Simulation summary

PdIn [Pm-3m, No. 221], (110) biaxial strain, ε = +3.6%; GGA-PBEsol (remark: doubtful); mean Fermi velocity 9.846 10⁵ m/s
Nb2P [Pnma]; PET-OMat-S (machine-learned potential); formation energy -0.80 eV/atom
WTi4 [C2/m, No. 12]; MACE-MPA-0 (machine-learned potential) (remark: without LO-TO splitting); highest zone-center phonon frequency 208 cm-1
C4H10N4S2 [P2_1/c, No. 14]; r²SCAN+D3(BJ); mean electron effective mass 1.22 m_e